First-principles data

crystal; case; method; remark; result
RuO adsorbed on Ru(0001) precovered with 3.9 O per nm²; 1.02 nm² cell; optB88-vdW//rev-vdW-DF2; the same calculation in rev-vdW-DF2 missed its lab check on clean surfaces; "E_f [reference phases: Ru(s), H2O(g), H2(g)] 1.85 eV; adsorption energy penalty vs. the clean surface (positive = weaker binding) 0.76 eV"
CH3C(CH)CH2 on Al/Ir-terminated IrAl(110); -; RPBE//rev-vdW-DF2; the same calculation in rev-vdW-DF2 missed its lab check; ΔE_form (ref. CH4(g) and H2(g)) 4.46 eV
COH adsorbate on the silicon-terminated (112) face of tetragonal-phase MoSi2; -; optB88-vdW//rev-vdW-DF2; the same calculation in rev-vdW-DF2 missed its lab check; ΔEf (vs. CH4(g), H2O(g), H2(g)) 1.83 eV
Ti(HCl)(NH2) on N/Ti-terminated TiN(100); -; r2SCAN+rVV10//rev-vdW-DF2; "the same calculation in rev-vdW-DF2 missed its lab check; some starts fell apart, so it may be short-lived"; formation energy relative to Ti(s), HCl(g), NH3(g) and H2(g) -0.39 eV
self-trapped-hole peroxide state (q = +2) in a-In-Ga-Zn-O with In:Ga:Zn = 2:3:1; on atoms within a few Å of an O site at the top of the valence band, originally bonded to Ga at 1.79 Å, In at 2.06 Å, Fermi level at the conduction band minimum, against the perfect film; HSE06; "a learned potential made the glass; not checked against measurements, and a related check on crystals missed; one site in one model"; ΔEf (charge +2) 2.90 eV
TiHCpCl2 adsorbed on Al-terminated γ-TiAl(110); -; r2SCAN+rVV10//rev-vdW-DF2; "the same calculation in rev-vdW-DF2 missed its lab check; the energy of spin polarization is rev-vdW-DF2's; the slab's lower magnetic state isn't used"; formation energy relative to Ti(s), CH4(g), HCl(g) and H2(g) 0.73 eV
OH on CH2CHCH2-precovered Rh(111) (3.0 CH2CHCH2/nm²); surface cell area 1.01 nm²; optB88-vdW//rev-vdW-DF2; the same calculation in rev-vdW-DF2 missed its lab check on clean surfaces; "ΔE_form (ref. H2O(g) and H2(g)) 0.02 eV; adsorption energy penalty vs. the clean surface (positive = weaker binding) 0.06 eV"
MoO2(CH3)Br on Mo(110); -; rev-vdW-DF2; this method missed its lab check; formation energy relative to Mo(s), HBr(g), CH4(g), H2O(g) and H2(g) -3.85 eV
AlH3Cl surface species on an Al3Ti(110) slab with aluminum termination; -; optB88-vdW//rev-vdW-DF2; "the same calculation in rev-vdW-DF2 missed its lab check; some starts fell apart, so it may be short-lived"; E_f [reference phases: Al(s), HCl(g), H2(g)] -2.27 eV
SiH2CH3 adsorbed on Sc/Si-terminated ScSi(010) (axes c < a < b); -; rev-vdW-DF2; "this method missed its lab check; the program warned about an electronic state"; ΔEf (vs. CH4(g), SiH4(g), H2(g)) -0.66 eV
Ta(HBr)(NH2)Br3 on N-terminated ε-TaN(10-11); -; r2SCAN+rVV10//rev-vdW-DF2; the same calculation in rev-vdW-DF2 missed its lab check; formation energy relative to Ta(s), HBr(g), NH3(g) and H2(g) -7.76 eV
interstitial O in non-crystalline InGaZnO4; site of a peroxide dumbbell at defect charge 0, one O lying 1.88 Å from Ga and 2.07 Å from Zn, its partner 2.00 and 2.22 Å from two Zn atoms, Fermi level at EC, half of one O2 molecule as reference; HSE06 (relaxed in HSE06); "a learned potential made the glass; not checked against measurements, and a related check on crystals missed; one site in one model; includes a lasting rearrangement of the glass"; ΔEf (charge -2) -1.04 eV
Ni(cyclo[C(CHCH3)CHCHCHCH]) adsorbed on Al/Ni-terminated NiAl(110); -; optB88-vdW//rev-vdW-DF2; the same calculation in rev-vdW-DF2 missed its lab check; E_f [reference phases: Ni(s), CH4(g), H2(g)] 6.76 eV
Ir(cyclo[CH2CHCHCHCHCH])(EtCp) adsorbed on Ir(211); -; rev-vdW-DF2; this method missed its lab check; E_f [reference phases: Ir(s), CH4(g), H2(g)] 8.69 eV
interstitial fluorine in amorphous indium gallium oxide (In:Ga = 1:5); fluoride site at q = -1, bond lengths F–Ga 2.00 Å and F–In 2.22 Å, EF at the CBM, referenced to ½F2; HSE06; "a learned potential made the glass; not checked against measurements; one site in one model"; ΔEf (charge -1) -3.18 eV
O-site Cl in amorphous In-Zn mixed oxide ([In]:[Zn] = 1:3); O site originally coordinated by three In (2.08, 2.11, 2.35 Å) and one Zn (2.15 Å), EF at the CBM, relative to ½Cl2 and ½O2; r²SCAN; "a learned potential made the glass; not checked against measurements; one site in one model; in a larger cell the conduction band may take its electrons"; ΔEf (charge -1) 4.32 eV
adsorbed IrCl2 on the Si-terminated (011) facet of IrSi (axes chosen so that b < a < c); -; RPBE//rev-vdW-DF2; the same calculation in rev-vdW-DF2 missed its lab check; E_f [reference phases: Ir(s), HCl(g), H2(g)] -0.45 eV
a Si vacancy near the interface of SiO2 on Si(001) under 1.5% biaxial tension; 2.1 Å into the Si from interface 1, at a site bonded to 4 Si, Fermi level at the VBM of Si, against Si; HISS; "one site in one model; the defect moves or rebonds away from this site; includes a wider rearrangement of the stack; not checked against measurements"; "ΔEf, charge state +2 1.70 eV; ΔEf, charge state +1 2.00 eV; ΔEf, charge state 0 2.35 eV"
SiN(CH3)2 bound to the Si-terminated (210) face of TiSi (unit cell with b < c < a); -; r2SCAN+rVV10//rev-vdW-DF2; the same calculation in rev-vdW-DF2 missed its lab check; formation energy referenced to gas-phase CH4, NH3, SiH4 and H2 1.08 eV
CHCC on Co/Si-terminated CoSi(100); -; rev-vdW-DF2; this method missed its lab check; ΔE_form (ref. CH4(g) and H2(g)) 4.67 eV
SiH2Cl on Ni(111); -; optB88-vdW//rev-vdW-DF2; the same calculation in rev-vdW-DF2 missed its lab check; ΔEf (vs. SiH4(g), HCl(g), H2(g)) -2.37 eV
one added water molecule (whole or as two hydroxyls) in amorphous In-Ga-Zn oxide (In:Ga:Zn = 1:3:6); at a site beside a void where it rests at charge 0 as two hydroxyls, with O bonded to Ga at 1.94 Å, Zn at 1.97 Å, Zn at 2.25 Å, and O bonded to Zn at 1.95 Å, Zn at 1.97 Å, Fermi level at the conduction band minimum, against water vapour; HSE06 (relaxed in HSE06); "a learned potential made the glass; not checked against measurements, and a related check on crystals missed; without dispersion; one site in one model"; ΔEf (charge 0) -0.60 eV
CH2C(CH2)NC(CH2)N on Ni-terminated δ-Ni2Si(100), axes b < a < c; -; RPBE//rev-vdW-DF2; the same calculation in rev-vdW-DF2 missed its lab check; ΔEf (vs. CH4(g), NH3(g), H2(g)) 8.65 eV
interstitial C near the interface of SiO2 on the polar faces of 4H-SiC; 1.0 Å into the amorphous SiO2 from interface 1, the Si face, (0001), of 4H-SiC against SiO2, bonded to 1 H + 1 O + 1 Si at charge +2, bonded to 1 O + 3 Si at charge -2, Fermi level at the VBM of 4H-SiC, against graphite; r²SCAN; "one site in one model; includes a wider rearrangement of the stack; not checked against measurements"; ΔEf, charge state -1 6.73 eV
N on O's site in amorphous In2O3; at an O site originally bonded to In at 2.07 Å, In at 2.08 Å, In at 2.14 Å, Fermi level at the conduction band minimum, against ½N2 and ½O2; HISS; "a learned potential made the glass; not checked against measurements, and a related check on crystals missed; a single hole may be bound too weakly; one site in one model"; ΔEf (charge 0) 4.67 eV
vacant Zr site in amorphous Ni50Zr50; site average; PBEsol on r2SCAN geometries; "not checked against measurements; a learned potential made the glass; only 2 sites gave a value; sites were chosen for an easy hop of the host's atom"; defect formation energy with the Zr chemical potential taken from bulk Zr 2.42 eV
cyclo-CH2CH2CHCHCH2CHCHCH adsorbed on Cu(111); -; optB88-vdW//rev-vdW-DF2; the same calculation in rev-vdW-DF2 missed its lab check; ΔE_form (ref. CH4(g) and H2(g)) 7.98 eV
Al(C2H5)2 on Al/Sc-terminated Al3Sc(111); -; r2SCAN+rVV10//rev-vdW-DF2; the same calculation in rev-vdW-DF2 missed its lab check; E_f [reference phases: Al(s), CH4(g), H2(g)] 1.96 eV
near-interface V_Ge in a SiO2/Si0.75Ge0.25(001) stack (Si0.75Ge0.25 strained to the Si lattice); 2.1 Å into the Si0.75Ge0.25 from interface 1, at a site bonded to 1 Ge + 3 Si, Fermi level at the VBM of Si0.75Ge0.25, against Ge; HISS; "one site in one model; not converged with the cell's size; not checked against measurements"; ΔEf, charge state +2 2.58 eV
adsorbed HCO on the Ru/Si-terminated (110) surface of CsCl-type RuSi; -; rev-vdW-DF2; this method missed its lab check; ΔEf (vs. CH4(g), H2O(g), H2(g)) 1.70 eV
SiClI2 adsorbed on C54-TiSi2(111) with Si termination; -; rev-vdW-DF2; this method missed its lab check; formation energy referenced to gas-phase HCl, SiH4, HI and H2 -3.38 eV
CH3C surface species on a RuAl(100) slab with aluminum termination; -; optB88-vdW//rev-vdW-DF2; the same calculation in rev-vdW-DF2 missed its lab check; ΔE_form (ref. CH4(g) and H2(g)) 2.68 eV